Within LAK on r2SCAN geometries, Pb-doped SiGe (F-43m, 7.3×10²⁰ cm⁻³, 3.12% of Si sites substituted) (ordered alloy, periodic dopants in charge state q = 0, undoped lattice parameters from r2SCAN, w/o SOC) (remark: not checked against measurements) is found to have a conduction band velocity renormalization v/v_undoped at the nominal Fermi level for one electron per dopant (corrected for Brillouin-zone folding) of 1, an unfolded CB spectral weight at EF assuming 1 e⁻ per dopant of 92 %, a fraction of conduction-band weight on lead at the level one electron per dopant would fill to of 2.2 % and a conduction-band character from the original atom on the dopant site before substitution, at the one-electron-per-dopant Fermi level of 1.5 %.

gaseous V(OiPr)2 (name: diisopropoxovanadium) was studied in ωB97M-V//ωB97X-D3(BJ), where its V(3d) character of the hole left by vertical ionisation equals 54 %, its V(4s) character of the hole left by vertical ionisation equals 41 % and its RMS radius of the orbital vacated by vertical ionization equals 1.4 Å.

Si–C bond scission by water in the low-k SiOCH cluster model Si(OH)F2–CH3 under aqueous conditions (extra explicit H2O: 3, medium: pure water, mechanism: associative) was studied in LC-ωPBE-D3(BJ)/SMD//B3LYP-D4 (remark: this method missed its lab check), where its Gibbs free energy barrier at 25 °C (largest rise from the reactants or any preceding minimum) equals 162.3 kJ mol⁻¹ and its log10 of the Eyring rate constant per bond (s⁻¹) in pure water at 25 °C equals -15.6.

Within ωB97M-V//ωB97X-D3(BJ), the gas-phase dissociative electron attachment e⁻ + InMeF2 → InMeF + F⁻ (remark: not checked against measurements) is found to have an Eth (thermochemical, 0 K) of 1.46 eV.

Within ωB97M-V/SMD//B3LYP-D4 with 12 explicit outer waters, [VO2(H3PO4)(H2O)3]⁺ dissolved in water (octahedral, singlet, ligand bound by 1 phosphoryl O, protonated at phosphoryl O ×3; ligand, in any protonation state: phosphate) (remark: a species often fell apart among outer waters) is found to have a net intrinsic atomic orbital charge of the outer-sphere water molecules of 0.54 e.

Within ωB97M-V//r2SCAN+rVV10, the reaction OH* + EtSH → SEt* + H2O (EtSH = ethanethiol) on non-crystalline Al2O3 with 7.2 surface OH groups per square nanometer (1.11 nm² periodic slab model) (remark: r2SCAN+rVV10 missed its lab check on barriers; an unconfirmed saddle; one patch of a glass that a learned potential made; other bonds change too; the slab has a lower form) is found to have an ETS − EIS, with the adsorbed state as initial state (IS) of 0.80 eV and a TS energy relative to separated reactants of -0.06 eV.

the gas-phase DEA channel IrCl(CO) + e⁻ → IrCl⁻ + CO was studied in r2SCAN-D4//ωB97X-D3(BJ) (remark: not checked against measurements; a ground state's spin is unsure), where its Eth (thermochemical, 0 K) equals 1.00 eV.

1/2[1-10](110) slip in cubic ZnS (zinc sulfide) [F-43m] was studied in LDA on r2SCAN geometries (remark: not checked against measurements), where its unstable stacking energy, atoms relaxed only perpendicular to the fault plane equals 1206 mJ/m².

Within ωB97M-V//ωB97X-D3(BJ), the vapor-phase oxidative addition (OA) step PtCl2(CO) + Si2H6 → Pt(SiH3)2Cl2(CO) (remark: this method missed its lab check on activation energies) is found to have an enthalpy of activation at 298 K (singlet pathway, from separated reactants) of -80.6 kJ mol⁻¹.

Co_Zr in monoclinic zirconia (overall spin moment 4 μB when the defect charge is -1, 3 μB when it is -2) was studied in r2SCAN + one-dimensional multiphonon theory with HSE06 coupling (remark: the host also self-traps holes; from an extrapolated curve; other routes probably dominate; depends on where the coupling is taken; such values missed their lab check badly, and real capture can be far faster), where its hole capture cross section by direct multiphonon emission at 300 K for the defect in charge state -2 equals 3.4e-16 cm².

The reaction O-H* + HfI4 → O-HfI3* + HI on amorphous SiO2 with 4.1 OH per nm² (1.45 nm² cell) was studied in optB88-vdW//r2SCAN+rVV10 (remark: r2SCAN+rVV10 missed its lab check on barriers; one patch of a glass that a learned potential made; the adsorbed and transition states count from slightly different forms of the surface; the slab has a lower form), where its ETS − EIS, with the adsorbed state as initial state (IS) equals 0.49 eV.

Within PBEsol ΔSCF on r2SCAN+rVV10 geometries, a surface Co atom (bonded to 7 Si, and to Si of the adsorbate; 0.5 Å below the adsorbate-free surface's top heavy atom; one of 2 alike) beside reacted Si2H6 (split into SiH3 (on Co) and SiH3 (on Co and Si)) on adsorbate-free (111) surface of CoSi2 with Si/Co/Si as its top three atomic layers (θ = 0.91 nm⁻²) (remark: its lab check passed, but had no case like this; other products may be lower) is found to have an EB(Co 2p3/2) − EB(substrate Co 2p3/2) of -0.02 eV.

Within rev-vdW-DF2//r2SCAN+rVV10, the reaction C2H3O2* + NH3 → AcOH + NH2* at a full inhibitor layer of acetic acid (bound by AcOH → C2H3O2* + ½ H2; 7.4 per nm²) on clean W(110) (1.48 nm² periodic slab model) (remark: r2SCAN+rVV10 missed its lab check on layers' densities and losses) is found to have an ETS − EIS, with the adsorbed state as initial state (IS) of 1.66 eV, a TS energy relative to separated reactants of 1.50 eV, a reaction energy from the separated reactants to the adsorbed products of 1.20 eV, an energy of the separated products relative to the separated reactants of 1.71 eV, an overall reaction energy, separated reactants to separated products (annealed surface) of 0.95 eV and a gaseous product desorption energy of 0.51 eV.

Within r2SCAN+rVV10//rev-vdW-DF2, adsorbed PF3 on the Al/Rh-terminated (110) surface of RhAl (periodic surface cell of 1.01 square nanometres) (remark: not checked against measurements; a forced packing, past saturation) is found to have an E_ads per adsorbate at 6.9 nm⁻² (average, negative = bound) of -1.16 eV and an E_ads per adsorbate at 7.9 nm⁻² (average, negative = bound) of -0.30 eV.

Within r²SCAN, Sb_N in beta-silicon nitride (N site, CN = 3 (Si), d_avg = 1.74 Å, M = 1 μB (q = -3), 0 μB (q = -4)) (remark: it has rearranged away from the named sites; one charge is never the lowest (negative U); an unsure charge correction; such energies were too low in their lab check) is found to have a vertical photoionization energy for electron emission from charge state -4 of 1.32 eV and a classical (Franck-Condon) emission energy for radiative hole capture at charge -4 of 3.66 eV.

B substituting for Si at the (011) twin boundary in C54 TiSi2 (3.53 solute atoms per nm², with a the shortest axis and c the longest) was studied in r2SCAN + Landauer transport (remark: this method missed its lab check on pure metals' clean boundaries; may not be converged), where its increase in resistance-area product over the clean boundary equals 0.015 fΩ m², its ASR (area-specific resistance) equals 0.842 fΩ m², its average probability of electron reflection equals 34.0 % and its ballistic Landauer conductance per unit area equals 0.4036 ×10¹⁵ S/m².

the isolated neutral V–Br diatomic system (lowest electronic state found, head-on collision, vs. center-of-mass energy) was studied in scalar-relativistic CCSD(T) (remark: not checked against measurements), where its minimum approach distance at an energy of 30 eV equals 1.309 Å, its minimum approach distance at an energy of 100 eV equals 1.036 Å, its minimum approach distance at an energy of 300 eV equals 0.796 Å and its minimum approach distance at an energy of 1000 eV equals 0.550 Å.

Within transition-state theory with Eckart tunneling on ωB97M-V//ωB97X-D3(BJ), the gas-phase ligand exchange Ta((CH3)3CN)(N(CH3)2)3 + AlH3 → TaH((CH3)3CN)(N(CH3)2)2 + AlH2(N(CH3)2) (remark: not checked against measurements; in ωB97M-V at 300 °C it's limited by collisions, so only an upper bound; overstated, as the saddle lies below the reactants; the pair may be trapped as a complex) is found to have a base-10 logarithm of the limiting high-pressure rate constant k∞ in cm³ molecule⁻¹ s⁻¹ at 100 °C of -9.4, a base-10 logarithm of the limiting high-pressure rate constant k∞ in cm³ molecule⁻¹ s⁻¹ at 200 °C of -9.3, a base-10 logarithm of the limiting high-pressure rate constant k∞ in cm³ molecule⁻¹ s⁻¹ at 300 °C of -9.3 and a base-10 logarithm of the limiting high-pressure rate constant k∞ in cm³ molecule⁻¹ s⁻¹ at 400 °C of -9.3.

gaseous SiFCl2I (name: dichlorofluoroiodosilane) was studied in ωB97M-V//ωB97X-D3(BJ), where its ionization energy without geometry relaxation equals 10.26 eV and its adiabatic IP equals 9.85 eV.

atomic Cl adsorbed on AlN(10-10), with one F on each top Al and one H on each top N (θ = 1.08 nm⁻²) was studied in r2SCAN+rVV10, where its surface distortion energy equals 0.01 eV, its E_int between the deformed adsorbate and surface equals -0.36 eV, its nonlocal dispersion contribution to the adsorption energy equals -0.12 eV and its ΔE_ZPE on adsorption equals 0.01 eV.

Within LAK on r2SCAN geometries, an In atom (bonded to 6 O at 2.14 to 2.47 Å) in a-In-Zn-O (cation ratio In:Zn = 1:5) (melt-quench model no. 1, without defects) (remark: such values missed their lab check, which had only other elements; a learned potential made the glass) is found to have a ¹¹⁵In nuclear quadrupole coupling constant (C_Q) of 178 MHz.

Within ωB97M-V//ωB97X-D3(BJ), the Sc⁺ + Br + 2e⁻ channel of gas-phase ScBr electron ionization (remark: not checked against measurements; includes a large, rough spin-orbit shift; a ground state's spin is unsure) is found to have an Eth (thermochemical, 0 K) of 10.16 eV.

the As_Co defect 0.2 Å beneath the Al/Co-terminated (110) surface of CoAl (As does not stay on-site when relaxed) was studied in rev-vdW-DF2, where its height of As relative to the top atomic plane of the clean surface equals 1.57 Å, its off-site relaxation distance of arsenic equals 2.28 Å, its As–Co nearest-neighbour distance equals 2.25 Å, its As–Al nearest-neighbour distance equals 2.58 Å, its As Bader charge equals -0.77 e and its maximum host-atom displacement Δr_max equals 0.10 Å.

Within rev-vdW-DF2, the dissociation of adsorbed HCOO into adsorbed CO2 and H on Mo(111) (remark: not checked against measurements) is found to have a surface reaction energy ΔE, each adsorbate in its own cell of -0.33 eV.

Within r²SCAN, a Zn atom (bonded to 4 O and 1 H; to 4 O without the defect; 1.84 Å from the defect) at an O vacancy holding one H (charge -1; as H on metal; the missing O was bonded to 1 Ga and 3 Zn; nearest metals Zn at 1.8 Å, Zn at 1.9 Å, Zn at 2.0 Å, Ga at 3.0 Å and In at 3.3 Å) in glassy InGaZnO4 (remark: such values missed their lab check; a learned potential made the glass; it may ionize in a larger cell; metals trap two of the electrons, and in HSE06 such forms are almost never as stable as charge +1) is found to have an electric quadrupole interaction constant C_Q(⁶⁷Zn) of 21.7 MHz and a quadrupole asymmetry parameter η of 0.79.

a short-circuited metal-ferroelectric-metal capacitor of P4mm PbZr0.5Ti0.5O3(001) with SrO-terminated SrIrO3(001) as the metal (17 cation planes thick, ending in (Zr,Ti)O2, ordered alloy, cubic perovskite SrIrO3 strained to fit the film, abrupt single-domain model) was studied in r2SCAN+rVV10 (remark: not checked against measurements), where its minimum principal strain of the electrode matched to the film (tensile positive) equals 0.7 % and its first principal strain ε1 of the electrode lattice-matched to the film (tension positive) equals 0.7 %.

the isolated neutral Be–F diatomic system (lowest-energy electronic solution found, vs. two non-interacting atoms) was studied in scalar-relativistic MP2 (remark: not checked against measurements), where its interaction energy at a separation of 0.25 Å equals 568.6 eV, its interaction energy at a separation of 0.3 Å equals 381.7 eV, its interaction energy at a separation of 0.35 Å equals 270.7 eV, its interaction energy at a separation of 0.4 Å equals 201.7 eV, its interaction energy at a separation of 0.45 Å equals 156.8 eV and its interaction energy at a separation of 0.5 Å equals 122.4 eV.

Within HSE06 on r2SCAN geometries, an O atom (bonded to 2 In and 1 Ga; 3.57 Å from the defect) at interstitial H (charge +1; as a hydroxyl; nearest metals Ga at 2.4 Å, In at 2.4 Å, Ga at 2.6 Å, Ga at 2.6 Å and In at 2.8 Å) in a-In-Ga-O (cation ratio In:Ga = 2:1) (remark: such values missed their lab check; a learned potential made the glass; includes a lasting rearrangement of the glass) is found to have a ¹⁷O quadrupolar coupling constant C_Q of 5.18 MHz.

A C atom (in C4HF5, which has no bond to the surface; bonded to H and 2 C) of reacted hexafluorobutadiene (split into C4HF5 (with H from the slab, with no bond to the surface) and HF (with H from the slab, with no bond to the surface)) on TiN(111), with a full layer of O in the places of the next N, and H on one O in three (coverage 1.08 per nm²) was studied in r2SCAN ΔSCF on r2SCAN+rVV10 geometries (remark: not checked against measurements; an idealized termination; other products may be lower; a charge-transfer final state, so the main line may lie higher), where its core-level C 1s binding-energy shift (relative to C bonded to 2 C and F in gaseous C4F6, after adding the adsorbate-free surface's work function) equals -5.68 eV and its final-state (screening) part of the C 1s shift (relative to C bonded to 2 C and F in gaseous C4F6, after adding the adsorbate-free surface's work function) equals -1.48 eV.

Within rev-vdW-DF2//r2SCAN+rVV10, an inhibitor layer of methanethiol (bound by MeSH → CH3S* + ½ H2) on clean Ru(0001) (1.57 nm² periodic slab model) (remark: r2SCAN+rVV10 missed its lab check on layers' densities and losses) is found to have a reaction energy per additional molecule on increasing the coverage from 5.1 to 5.7 nm⁻² of -1.44 eV, a reaction energy per additional molecule on increasing the coverage from 5.7 to 6.3 nm⁻² of -1.34 eV and a reaction energy per additional molecule on increasing the coverage from 6.3 to 7 nm⁻² of -0.36 eV.

Mg in solid solution in cubic Al3Sc (scandium trialuminide) [Pm-3m] (element-rich limits at μi = μi(pure element) or where a vacancy formation energy reaches zero, other compounds neglected) was studied in optB86b-vdW on r2SCAN geometries (remark: the same calculation in r2SCAN missed its lab check), where its Al-rich equilibrium activation enthalpy of diffusion via V_Al, with its most stable site as the zero of energy equals 2.60 eV and its activation energy for Al-vacancy-mediated diffusion at equilibrium under Sc-rich conditions, referenced to the most stable site equals 1.80 eV.

Within HSE06 on r2SCAN geometries, an O atom (bonded to 2 Ga and 1 Zn; 3.27 Å from the defect) at interstitial H (charge -1; as H on metal; nearest metals Zn at 1.6 Å, In at 2.2 Å, Ga at 2.2 Å, Ga at 3.3 Å and Zn at 3.6 Å) in amorphous In-Ga-Zn oxide (In:Ga:Zn = 1:2:1) (remark: such values missed their lab check; a learned potential made the glass; usually not the lowest form at this charge; includes a lasting rearrangement of the glass) is found to have a ¹⁷O quadrupolar coupling constant C_Q of 4.11 MHz.